Simulation summary

Formula; Symmetry; System; Theory; Remark; Result
zinc-blende SiGe; F-43m; Ir on Si's site, an ordered alloy, in its lowest form at each charge; DFT-HSE06; not checked against measurements; "relaxation volume (charge +1, Fermi level at the valence band top) -0.3 Å³; relaxation volume (charge +1, Fermi level at the conduction band bottom) -3.2 Å³; slope of the formation energy with tensile biaxial strain in the (001) plane (charge +1, Fermi level at the valence band top) 2 meV/%; slope of the formation energy with tensile strain under uniaxial stress along [110] (charge +1, Fermi level at the valence band top) 1 meV/%"
second intermediate in the aqueous cleavage of the Si-N bond of Si(OH)3-NH2 (a cluster model of silicon nitride) by water (helped by NH4⁺); -; "3 further explicit waters, etchant at 1 mol/L, associative path; at this point: adduct"; ωB97M-V/SMD//B3LYP-D4; -; "Si-N Wiberg bond order (bond to the leaving group) 0.41; intrinsic atomic orbital charge on the central Si 1.86 e; intrinsic atomic orbital charge on the leaving N -0.76 e"